First-principles data

| Formula | System | Theory | Remark | Result |
|---|---|---|---|---|
| bare RuO₂(110) surface | ordered monolayer of the carboxylic acid C19H38O2 (R-COOH → RCOO* + H*, R = octadecyl, H* on a surface anion), Γ = 5.1 molecules nm⁻², 2/cell | r2SCAN+rVV10 on rev-vdW-DF2 geometries | not checked against measurements; r2SCAN+rVV10's magnetism here may be an artefact | work function of the surface without the monolayer 5.61 eV |
| amorphous 1:1:4 indium-gallium-zinc oxide | O atom (bonded to 1 Ga and 3 Zn; 2.97 Å from the defect) at interstitial H (charge -1; as a hydroxyl; nearest metals Zn at 2.5 Å, In at 2.6 Å, Zn at 2.9 Å, In at 2.9 Å and Zn at 3.4 Å) | r²SCAN | not checked against measurements; a learned potential made the glass; metals trap two of the electrons, and in HSE06 such forms are almost never as stable as charge +1; includes a lasting rearrangement of the glass; without the cell's charged background, about 0.2 eV higher per unit of positive charge; with the core hole its sign may differ | O 1s BE shift (initial state only) vs. mean O BE of the defect-free film 0.61 eV; initial-state chemical shift of the O 1s XPS binding energy from the same atom's defect-free value 0.29 eV |